Computed values

| formula | symmetry | method | remark | mixing enthalpy with respect to P4/mmm Sr$_2$ZrRuO$_6$ and P4/mmm Ba$_2$ZrRuO$_6$ [meV atom⁻¹] |
|---|---|---|---|---|
| BaSrZrRuO6 | Pmmm | MACE-MPA-0 (machine-learned potential) | doubtful: the cell and its end members may not have kept one structure | 1.846 |